Simulation summary

| formula | functional | remark | result |
|---|---|---|---|
| elementary step SiHF₃* + * → SiF₃* + H* on C54-TiSi₂(111) with Si termination | harmonic transition-state theory on r2SCAN+rVV10//rev-vdW-DF2 | the same calculation in rev-vdW-DF2 missed its lab check on barriers; DFT didn't follow the whole path | log10 of the site-normalized backward rate constant in s⁻¹ at unit coverages, 300 °C 5.2; log10 of the probability of reaction per surface impingement from the gas at 300 °C -4.1 |
| Mo(NH₃)Cl₄* → MoCl₄* + NH₃* on the Mo/N-terminated β-Mo₂N(001) surface | harmonic transition-state theory on optB88-vdW//rev-vdW-DF2 | the same calculation in rev-vdW-DF2 missed its lab check on barriers; the program warned about an electronic state; only an estimate, as no saddle converged | log10 of the site-normalized backward rate constant in s⁻¹ at unit coverages, 300 °C 1.9 |
| C5H6(ad) → C5H5(ad) + H(ad) on Al₃Ta(110) (Al-terminated) | harmonic transition-state theory on r2SCAN+rVV10//rev-vdW-DF2 | the same calculation in rev-vdW-DF2 missed its lab check on barriers; a lower minimum than the products' lies just after the saddle | log10 of the site-normalized backward rate constant in s⁻¹ at unit coverages, 300 °C 7.0 |
| dissociation of adsorbed Si(CH₃)₃(N(CH₃)₂) into adsorbed Si(CH₃)₃ and adsorbed N(CH₃)₂ on W(110) | harmonic transition-state theory on RPBE//rev-vdW-DF2 | only an estimate, as no saddle converged | log10 of the site-normalized backward rate constant in s⁻¹ at unit coverages, 300 °C -4.8; log10 of the probability of reaction per surface impingement from the gas at 300 °C -19.0 |